First-principles data

- Hf5Pd3 [P4/mmm, tetragonal]: DFT-PBEsol (remark: without LO-TO splitting) highest Γ-point phonon frequency 163 cm⁻¹
- ordered NdP0.5Sb0.5 [P4/mmm, tetragonal], constrained to the La2PSb lattice: MACE-MPA-0 (machine-learned potential) (remark: without LO-TO splitting) highest Γ-point phonon frequency 137 cm⁻¹
- ScAgS2 [P-3m1, trigonal]: DFT (LDA) (remark: without LO-TO splitting) highest Γ-point phonon frequency 320 cm⁻¹
- copper(II) molybdate-III, (010) in-plane biaxial strain of -4.5%, no out-of-plane cell relaxation: PET-OMat-S (machine-learned potential) (remark: not the ground state; without LO-TO splitting) highest Γ-point phonon frequency 847 cm⁻¹
- FeB-type hafnium monosilicide, at 5 gigapascals: DFT-PBEsol (remark: without LO-TO splitting) highest Γ-point phonon frequency 433 cm⁻¹
- BaAgSi2P3 [P2_1/m, monoclinic], constrained to the BaCuSi2P3 lattice: DFT-r2SCAN (remark: without LO-TO splitting) highest Γ-point phonon frequency 520 cm⁻¹
- B7As2Sb5 [R3m]: DFT-PBEsol (remark: without LO-TO splitting) highest Γ-point phonon frequency 664 cm⁻¹
- CdHg2ZnTe4 [P-4m2], +1% biaxial strain in the (110) plane: GAM (remark: without LO-TO splitting) highest Γ-point phonon frequency 143 cm⁻¹
- LaIr5Al2 [I4/mmm, tetragonal]: PET-OMat-S (machine-learned potential) (remark: without LO-TO splitting) highest Γ-point phonon frequency 354 cm⁻¹
- RbK2TlI4 [P2/m, monoclinic]: DFT-PBEsol (remark: without LO-TO splitting) highest Γ-point phonon frequency 116 cm⁻¹
- WPdPt [Cmcm], +3.6% biaxial strain in the (100) plane, other dimensions held: EAM (force field) (remark: without LO-TO splitting) highest Γ-point phonon frequency 138 cm⁻¹
- KPH2 [Imm2, orthorhombic]: DFT-PBEsol (remark: without LO-TO splitting) highest Γ-point phonon frequency 2252 cm⁻¹